PBEsol gives CoCu3Al3 in Imm2 (+0.75% biaxial strain in the (100) plane) a calculated energy band gap of 0.00 eV.
PBEsol gives Ni2PtSi4Ti in #6 (-0.8% equibiaxial strain in (001)) a density of states N(E) averaged over approximately EF ± 0.2 eV of 0.337 states/eV per atom.
PET-MAD-S 1.6+D3(BJ) (machine-learned potential) predicts that CaCdF2I2 in R-3m has a formation energy from the elements of -1.94 eV atom⁻¹.
MACE-MPA-0 (machine-learned potential) gives BaO2SV in #25 (+1.5% [010] uniaxial strain) (remark: doubtful: it relaxed to a cell whose proportions differ from the given one's by over 8%) a mean atomic volume of 18.6 Å³ per atom.